DFT results

Compound	Symmetry	System	Theory	Remark	Result
Mo(CO)6 on p(2×1)-O/Mo(110), 0.5 ML O in threefold hollows	-	coverage 0.89 per nm², intact	rev-vdW-DF2	at best metastable, as a reacted form is lower in r2SCAN+rVV10	shortest bond from adsorbate C to surface Mo 2.04 Å
an isolated pair of neutral Tc and In atoms	-	lowest electronic state found, relative to the separate atoms	scalar-relativistic CCSD(T)	not checked against measurements	interaction energy (0.9 Å apart) 360.5 eV; interaction energy (1 Å apart) 230.2 eV; interaction energy (1.1 Å apart) 151.1 eV; interaction energy (1.2 Å apart) 100.2 eV; interaction energy (1.3 Å apart) 66.63 eV; interaction energy (1.4 Å apart) 44.46 eV
F adsorbed on the Al-terminated (001) surface of θ-CuAl2 (one atom per cell)	-	144 Å² surface cell	LAK + Boltzmann transport	the same calculation in r2SCAN missed its lab check on pure metals	diffuseness 1 - p of electron scattering (share of drift momentum lost, 0 if specular) 0.277; added resistivity times thickness per surface of a thick film 5.61 μΩ cm nm; diffuse-scattering cross-section per defect 14.1 Å²; rise in resistivity times thickness over the clean surface's, scaled to one defect per nm² 2.84 μΩ cm nm
MoO2Cl2 adsorbate on a bare m-HfO2(001) slab	-	coverage 0.95 per nm², intact	rev-vdW-DF2//r2SCAN+rVV10	not checked against measurements; partly dissociated, with a bond stretched by over 18%; the surface is metastable, as it has a lower form; at best metastable, as a reacted form is lower in r2SCAN+rVV10; a bond of the surface opens	adsorption energy (negative if bound) -3.29 eV
TiAl3 (titanium trialuminide)	#139	B_i center, under 1 bar each of B2H6 and H2, if no compound forms	r2SCAN+rVV10 on rescaled r2SCAN geometries	not checked against measurements; beyond the dilute limit, so only a formal value	log10 of the solubility in B atoms per host atom (400 °C) -0.6; log10 of the solubility in B atoms per host atom (800 °C) 1.7
HfO2 (polar orthorhombic, No. 29) doped with In and Ta on 3.12% and 3.12% of the cation sites respectively	-	stress-free, one quasi-random Hf30InTaO64 cell	HSE06	not checked against measurements	mean optical permittivity 4.44
OH-terminated α-cristobalite SiO2(101) bearing 4.9 single Si–OH groups per square nanometer	-	C atom (in C2H5Cl2HfO2; bonded to 2 H, O and C; one of 2 alike) of the adsorbed product of the step O-HfCl3* + glycol → O-HfCl2(OCH2CH2OH)* + HCl (earlier: HfCl4 binds at O-H and loses Cl as HCl), coverage 0.61 per nm²	r2SCAN+rVV10	the product may have lower forms	shortest bond length C-H 1.09 Å; longest bond length C-H 1.10 Å; bond length C-O 1.41 Å; bond length C-C 1.51 Å; height above the adsorbate-free surface's top heavy atom 1.7 Å
one Pt atom on free-standing pristine monolayer GaS	-	where it lands, in a periodic sheet of 64 atoms	HSE06+rVV10 on r2SCAN+rVV10 geometries	-	highest filled level relative to the vacuum (on the atom's side) -6.80 eV; lowest empty level relative to the vacuum (on the atom's side) -4.23 eV